| compound | method | adsorbate net charge from Bader charge analysis [e] | work function change upon adsorption at one adsorbate per 0.93 nm² [eV] | harmonic ν_max of the adsorbate [cm-1] |
|---|---|---|---|---|
| CH3C(CH2)C(CH2)(CH3)O(ads) on Ru(10-11) | rev-vdW-DF2 | -0.94 | -0.88 | 3044 |